Task: estimate the DFT (r2SCAN) result for the (100) surface of Mg2Si (P4/nmm) (4.1 Å film).
Answer: electronic DOS in a window of about ±0.2 eV centered on the Fermi energy 0.092 states/eV per atom

Q: What does HSE03 give for TiTaB<sub>3</sub> (No. 63)?
A: The electronic DOS in a window of about ±0.2 eV centered on the Fermi energy is 0.136 states/eV per atom.

Task: estimate the DFT (PBEsol) result for the (110) facet of CsCl-type VRu (12.6 Å thin film).
Answer: electronic DOS in a window of about ±0.2 eV centered on the Fermi energy 1.326 states/eV per atom

Task: estimate the vdW-DF-cx result for Mg<sub>3</sub>La<sub>3</sub>Ir<sub>2</sub>Au (No. 189).
Answer: electronic DOS in a window of about ±0.2 eV centered on the Fermi energy 0.699 states/eV per atom